Computed values

PBEsol predicts that cubic potassium tantalum oxide (KTaO3) (Pm-3m, no. 221) (-1% isotropic strain within the (110) plane) has a strain energy of 3.468 meV/atom and an average in-plane stress (tensile positive) of -4.227 GPa.
rev-vdW-DF2 gives InGaAl4Se6 (Cm) (+1.12% shear strain between [010] and [001]) a strain energy of 0.074 meV/atom and a τ_shear of 0.082 GPa.